{"formula": "ZnTiF6", "sg": "P-31c", "xc": "r2SCAN", "electron effective mass [m_e]": 4.53}
{"formula": "PtRhNiAl3", "sg": "P4mm", "xc": "PBEsol", "remark": "without LO-TO splitting", "highest zone-center phonon [cm-1]": 374}
{"formula": "SrIrNi", "sg": "Imma", "case": "+0.8% uniaxial strain along [100]", "xc": "PBEsol", "volume [Å³/atom]": 17.4}
{"formula": "LuCu3P2", "sg": "P-3m1", "xc": "PBEsol", "density of states within about 0.2 eV of the Fermi level [states/eV per atom]": 0.089, "shear modulus (Hill average) [GPa]": 30.85, "Young's modulus (Hill average) [GPa]": 85.82, "elastic constant C11 [GPa]": 249.2, "elastic constant C12 [GPa]": 109.5, "elastic constant C13 [GPa]": 81.89}